{"compound": "SrTiO3 (strontium titanium oxide)", "space_group": "P6_3/mmc, no. 194", "system": "biaxial ε∥ = +2.4%, (0001) plane", "method": "GGA-PBE", "lattice strain perpendicular to the (0001) planes [%]": -1.321}
{"compound": "AsHg2I", "space_group": "R3m, no. 160", "system": "biaxial ε∥ = -0.8%, (0001) plane", "method": "GGA-PBEsol", "lattice strain perpendicular to the (0001) planes [%]": 0.475}
{"compound": "NiAgAl2", "space_group": "R3m", "system": "-1.5% biaxial strain in the (0001) plane", "method": "GGA-PBE", "lattice strain perpendicular to the (0001) planes [%]": 0.977}
{"compound": "ordered In0.75Ga0.25Te0.25Se0.75", "space_group": "P3m1, no. 156", "system": "biaxial ε∥ = +2.4%, (0001) plane", "method": "PBE+D3(BJ)", "lattice strain perpendicular to the (0001) planes [%]": -1.737}
{"compound": "Ge2InScTe5", "space_group": "P3m1, no. 156", "system": "biaxial ε∥ = -0.5%, (0001) plane", "method": "rVV10", "lattice strain perpendicular to the (0001) planes [%]": 0.439}